| formula | symmetry | theory | result | measured |
|---|---|---|---|---|
| 1T-Te<sub>2</sub>Zr | - | r2SCAN meta-GGA | density 5.89 g/cm³; cohesive energy 4.48 eV/atom; states at Fermi level 0.142 per eV per atom | density 6.38 g/cm³, cohesive energy 4.58 eV per atom (heats of formation) |
| MnNi9Ga2 | P4/mmm | r2SCAN meta-GGA | density 9.00 g/cm³; energy above competing phases 6 meV/atom; cohesive energy 4.48 eV/atom; states at Fermi level 0.57 per eV per atom | - |
| NPtTi<sub>3</sub> | #63 | r2SCAN meta-GGA | density 8.57 g/cm³; energy above competing phases 39 meV/atom; cohesive energy 6.22 eV/atom; states at Fermi level 0.65 per eV per atom | - |
| N<sub>4</sub>Nb<sub>2</sub>Sm | #63 | r2SCAN meta-GGA | density 7.74 g/cm³; energy above competing phases -79 meV/atom; states at Fermi level 0.18 per eV per atom | - |
| pyrochlore In<sub>2</sub>Mn<sub>2</sub>O<sub>7</sub> | - | r2SCAN meta-GGA | density 6.53 g/cm³; energy above competing phases -15 meV/atom; cohesive energy 4.78 eV/atom | - |
| CdF<sub>7</sub>HfRb | #63 | r2SCAN meta-GGA | density 5.28 g/cm³; energy above competing phases -4 meV/atom; cohesive energy 4.89 eV/atom | - |
| KS<sub>2</sub>Y | #166 | r2SCAN+rVV10 | density 3.13 g/cm³; energy above competing phases -213 meV/atom; cohesive energy 5.06 eV/atom | - |
| L10 CdPd | - | r2SCAN meta-GGA | density 10.75 g/cm³; energy above competing phases -51 meV/atom; cohesive energy 3.05 eV/atom; states at Fermi level 0.23 per eV per atom | - |
| GeHoRh<sub>6</sub>Si<sub>3</sub> | #187 | r2SCAN meta-GGA | density 9.72 g/cm³; energy above competing phases 28 meV/atom; states at Fermi level 0.32 per eV per atom | - |
| Be2Ge2As3P | C2 | r2SCAN+rVV10 | density 4.57 g/cm³; energy above competing phases 3 meV/atom; cohesive energy 3.84 eV/atom | - |
| MgPt6Al8 | R-3 | r2SCAN meta-GGA | density 9.66 g/cm³; energy above competing phases 6 meV/atom; cohesive energy 5.35 eV/atom; states at Fermi level 0.21 per eV per atom | - |
| CoFe<sub>6</sub>Si | #123 | r2SCAN meta-GGA | density 7.68 g/cm³; energy above competing phases 29 meV/atom; cohesive energy 4.82 eV/atom; states at Fermi level 0.53 per eV per atom | - |